r2SCAN+rVV10 run on amorphous SiO2 with 4.1 OH/nm², reaction [C2F3O2]* + Ru(tmm)(CO)3 → [C2F3O2]Ru(tmm)(CO)2* + CO (Ru(tmm)(CO)3 = tricarbonyl(trimethylenemethane)ruthenium) at a full inhibitor layer of CF3COOH (bound by CF3COOH + OH* → C2O2F3* + H2O; 3.4 per nm²), less one molecule per cell,, 1.45 nm² cell (remark: an unconfirmed saddle; one patch of a glass that a learned potential made; the slab has a lower form) finished: TS bond length of the reacting Ru–O pair = 2.78 Å, TS bond length of the reacting Ru–C pair = 3.16 Å
DFT (r2SCAN) run on a-InGaZnO4 model prepared by cooling at 3 K/ps, O atom (bonded to 1 In and 2 Ga; to 2 In and 1 Ga without the defect; 2.91 Å from the defect) at interstitial H (charge -1; as a hydroxyl; nearest metals Ga at 2.2 Å, In at 2.5 Å, Zn at 2.6 Å, Ga at 2.7 Å and Ga at 2.8 Å) (remark: not checked against measurements; a learned potential made the glass; it may ionize in a larger cell; metals trap two of the electrons, and in HSE06 such forms are almost never as stable as charge +1; includes a lasting rearrangement of the glass; without the cell's charged background, about 0.2 eV higher per unit of positive charge; with the core hole its sign may differ) finished: O 1s binding energy shift in the initial-state approximation, relative to the O mean in the pristine film = 0.10 eV, O 1s binding energy shift in the initial-state approximation, relative to the same atom without the defect = 0.12 eV
optB88-vdW//r2SCAN+rVV10 run on Ru(0001) (clean surface), reaction [C2F3O2]* + Ru(tmm)(CO)3 → [C2F3O2]Ru(tmm)(CO)2* + CO (Ru(tmm)(CO)3 = tricarbonyl(trimethylenemethane)ruthenium) at a full inhibitor layer of CF3COOH (bound by CF3COOH → C2O2F3* + ½ H2; 6.3 per nm²), less one molecule per cell,, 1.57 nm² cell (remark: not checked against measurements; the separated products may be too high) finished: reaction energy to the fully separated products, referenced to the separated reactants = 2.06 eV
PBEsol on HSE06 geometries run on silicon, complex formed by substitutional zinc and substitutional zinc, charge 0, spin 1, about D3d symmetry, nucleus: Si with 4 Si at 2.36 Å, 4.42 Å from the atom with the most spin, mean of 6 alike (remark: the ground state is unsure; probably depends on the cell's size; the isotropic part lacks core polarization) finished: isotropic part of the ²⁹Si hyperfine tensor = 0.46 MHz, A_dip(²⁹Si) (A∥ = A_iso + 2A_dip) = -0.26 MHz